At the r²SCAN with HSE06 band edges level, a Si-on-As substitution (SiAs) in ordered In$_{0.25}$Al$_{0.75}$As (space group P-43m, #215) (an ordered alloy, in the growth that favours it most, with chemical potentials relative to the elements of 0 eV for Si and -0.78 eV for As) (remark: not checked against measurements) shows a defect formation energy at the valence band maximum (q = -1) of 2.04 eV and a formation energy (E$_F$ = E$_g$/2) of 0.96 eV.